BCl3 at a temperature of 120 °C / B3LYP-D3(BJ) energies with OrbMol vibrations in transition-state theory / log (base 10) of the selectivity factor for oxide: -4.71
SiH2Cl2 at a temperature of 200 °C / B3LYP-D3(BJ) saddle energies with OrbMol vibrations in transition-state theory / log (base 10) of the selectivity factor for oxide: -4.64